Computed values

Formula; Space group; Method; Remark; Result; measured
MgCd3O4; Pmmm, no. 47; r2SCAN; -; "maximum phonon frequency 551 1/cm; highest LO phonon frequency at Γ 548 1/cm; DOS-weighted average phonon frequency ω_av 253 1/cm; Debye temperature from the mean phonon frequency 486 K; largest gap in the phonon spectrum 0 1/cm; zero-point vibrational energy 47.1 meV atom⁻¹"; -
defect chalcopyrite MgGa2Se4; -; r2SCAN+rVV10; -; "maximum phonon frequency 313 1/cm; highest LO phonon frequency at Γ 313 1/cm; DOS-weighted average phonon frequency ω_av 171 1/cm; Debye temperature from the mean phonon frequency 329 K; largest gap in the phonon spectrum 16 1/cm; zero-point vibrational energy 31.9 meV atom⁻¹"; -
ZnNiAl4O8; R3m, no. 160; r2SCAN+U; -; "maximum phonon frequency 818 1/cm; highest LO phonon frequency at Γ 815 1/cm; DOS-weighted average phonon frequency ω_av 449 1/cm; Debye temperature from the mean phonon frequency 861 K; largest gap in the phonon spectrum 0 1/cm; zero-point vibrational energy 83.5 meV atom⁻¹"; -
CuAlTeS; I2_12_12_1, no. 24; r2SCAN; -; "maximum phonon frequency 420 1/cm; highest LO phonon frequency at Γ 420 1/cm; DOS-weighted average phonon frequency ω_av 196 1/cm; Debye temperature from the mean phonon frequency 376 K; largest gap in the phonon spectrum 50 1/cm; zero-point vibrational energy 36.5 meV atom⁻¹"; -
Si2Te3S; Cm; r2SCAN+rVV10; -; "maximum phonon frequency 528 1/cm; highest LO phonon frequency at Γ 522 1/cm"; -
Cu2ZnSiS4; Pc, no. 7; r2SCAN; -; "maximum phonon frequency 531 1/cm; highest LO phonon frequency at Γ 530 1/cm; DOS-weighted average phonon frequency ω_av 239 1/cm; Debye temperature from the mean phonon frequency 458 K; largest gap in the phonon spectrum 96 1/cm; zero-point vibrational energy 44.4 meV atom⁻¹"; -
ZnScGaO4; R3m, no. 160; r2SCAN; -; "maximum phonon frequency 704 1/cm; highest LO phonon frequency at Γ 696 1/cm; DOS-weighted average phonon frequency ω_av 360 1/cm; Debye temperature from the mean phonon frequency 690 K; largest gap in the phonon spectrum 0 1/cm; zero-point vibrational energy 66.9 meV atom⁻¹"; -
CuMnIn4S8; R3m, no. 160; r2SCAN; -; "maximum phonon frequency 369 1/cm; DOS-weighted average phonon frequency ω_av 190 1/cm; Debye temperature from the mean phonon frequency 364 K; largest gap in the phonon spectrum 23 1/cm; zero-point vibrational energy 35.3 meV atom⁻¹; specific heat capacity at constant volume c_V (T = 298 K) 0.386 J g⁻¹ K⁻¹"; -
Sr2InRh3O8; R3m, no. 160; r2SCAN; -; "maximum phonon frequency 622 1/cm; highest LO phonon frequency at Γ 622 1/cm; DOS-weighted average phonon frequency ω_av 340 1/cm; Debye temperature from the mean phonon frequency 652 K; largest gap in the phonon spectrum 17 1/cm; zero-point vibrational energy 63.2 meV atom⁻¹"; -
BaSr3S4; Cmmm, no. 65; r2SCAN+rVV10; -; "maximum phonon frequency 286 1/cm; highest LO phonon frequency at Γ 286 1/cm; DOS-weighted average phonon frequency ω_av 154 1/cm; Debye temperature from the mean phonon frequency 296 K; largest gap in the phonon spectrum 0 1/cm; zero-point vibrational energy 28.7 meV atom⁻¹"; -
BaMg3GeN4; Cm; r2SCAN; -; "maximum phonon frequency 770 1/cm; highest LO phonon frequency at Γ 770 1/cm; DOS-weighted average phonon frequency ω_av 360 1/cm; Debye temperature from the mean phonon frequency 691 K; largest gap in the phonon spectrum 0 1/cm; zero-point vibrational energy 67.0 meV atom⁻¹"; -
Ag2BeGeS4; I-4, no. 82; r2SCAN; -; "maximum phonon frequency 542 1/cm; highest LO phonon frequency at Γ 542 1/cm; DOS-weighted average phonon frequency ω_av 232 1/cm; Debye temperature from the mean phonon frequency 446 K; largest gap in the phonon spectrum 67 1/cm; zero-point vibrational energy 43.2 meV atom⁻¹"; -
FeS2O6; P-1, no. 2; r2SCAN+U; -; "maximum phonon frequency 1282 1/cm; highest LO phonon frequency at Γ 1277 1/cm; DOS-weighted average phonon frequency ω_av 475 1/cm; Debye temperature from the mean phonon frequency 911 K; largest gap in the phonon spectrum 182 1/cm; zero-point vibrational energy 88.3 meV atom⁻¹"; -
NiAuF6; R-3, no. 148; r2SCAN+U; -; "maximum phonon frequency 615 1/cm; highest LO phonon frequency at Γ 615 1/cm; DOS-weighted average phonon frequency ω_av 277 1/cm; Debye temperature from the mean phonon frequency 531 K; largest gap in the phonon spectrum 34 1/cm; zero-point vibrational energy 51.5 meV atom⁻¹"; -
Ba2Co(SeO3)2Cl2; Pnnm, no. 58; r2SCAN+U; -; "maximum phonon frequency 843 1/cm; highest LO phonon frequency at Γ 843 1/cm; DOS-weighted average phonon frequency ω_av 282 1/cm; Debye temperature from the mean phonon frequency 541 K; largest gap in the phonon spectrum 125 1/cm; zero-point vibrational energy 52.4 meV atom⁻¹"; -
alpha-Bi(SeO3)Cl; -; r2SCAN; -; "maximum phonon frequency 809 1/cm; highest LO phonon frequency at Γ 809 1/cm; DOS-weighted average phonon frequency ω_av 285 1/cm; Debye temperature from the mean phonon frequency 547 K; largest gap in the phonon spectrum 125 1/cm; zero-point vibrational energy 53.1 meV atom⁻¹"; -
Cu6MnTaSe8; F-43m; r2SCAN; may be too low, without LO-TO splitting; maximum phonon frequency 295 1/cm; -
Ga4GeSb2Te; I-42m; r2SCAN+rVV10; -; "maximum phonon frequency 278 1/cm; highest LO phonon frequency at Γ 278 1/cm; DOS-weighted average phonon frequency ω_av 150 1/cm; Debye temperature from the mean phonon frequency 287 K; largest gap in the phonon spectrum 16 1/cm; zero-point vibrational energy 27.9 meV atom⁻¹"; -
D022 VPt3; -; r2SCAN; -; "maximum phonon frequency 237 1/cm; DOS-weighted average phonon frequency ω_av 141 1/cm; Debye temperature from the mean phonon frequency 271 K; largest gap in the phonon spectrum 0 1/cm; zero-point vibrational energy 26.2 meV atom⁻¹; specific heat capacity at constant volume c_V (T = 298 K) 0.150 J g⁻¹ K⁻¹"; -
Gd2TiO5; Pnma; r2SCAN; -; "maximum phonon frequency 797 1/cm; DOS-weighted average phonon frequency ω_av 326 1/cm; Debye temperature from the mean phonon frequency 625 K; largest gap in the phonon spectrum 39 1/cm; zero-point vibrational energy 60.6 meV atom⁻¹; specific heat capacity at constant volume c_V (T = 298 K) 0.358 J g⁻¹ K⁻¹"; -
Sb2S3; P2_1/c, no. 14; r2SCAN+rVV10; -; "maximum phonon frequency 350 1/cm; DOS-weighted average phonon frequency ω_av 177 1/cm; Debye temperature from the mean phonon frequency 340 K; largest gap in the phonon spectrum 60 1/cm; zero-point vibrational energy 32.9 meV atom⁻¹; specific heat capacity at constant volume c_V (T = 298 K) 0.340 J g⁻¹ K⁻¹"; Sb2S3 (phase not stated): Debye temperature = 310 K (80 K)
Ba3BiO; Pm-3m, no. 221; r2SCAN+rVV10; -; "maximum phonon frequency 293 1/cm; DOS-weighted average phonon frequency ω_av 107 1/cm; Debye temperature from the mean phonon frequency 205 K; largest gap in the phonon spectrum 46 1/cm; zero-point vibrational energy 19.8 meV atom⁻¹; specific heat capacity at constant volume c_V (T = 298 K) 0.190 J g⁻¹ K⁻¹"; -
RbAgZrSeS2; P2_1/m, no. 11; r2SCAN+rVV10; -; "maximum phonon frequency 334 1/cm; highest LO phonon frequency at Γ 334 1/cm; DOS-weighted average phonon frequency ω_av 157 1/cm; Debye temperature from the mean phonon frequency 301 K; largest gap in the phonon spectrum 0 1/cm; zero-point vibrational energy 29.1 meV atom⁻¹"; -
MgMnN2; R-3m, no. 166; r2SCAN; -; "maximum phonon frequency 714 1/cm; DOS-weighted average phonon frequency ω_av 427 1/cm; Debye temperature from the mean phonon frequency 819 K; largest gap in the phonon spectrum 0 1/cm; zero-point vibrational energy 79.4 meV atom⁻¹; specific heat capacity at constant volume c_V (T = 298 K) 0.654 J g⁻¹ K⁻¹"; -